First-principles data

At the PET-OMAD-S (machine-learned potential) level, AlInB4SbAs5 in Cm (remark: doubtful: the cell and its end members may not have kept one structure) shows an Al2B4SbAs5–In2B4SbAs5 mixing energy (Cm endmembers as reference) of 17.90 meV atom⁻¹.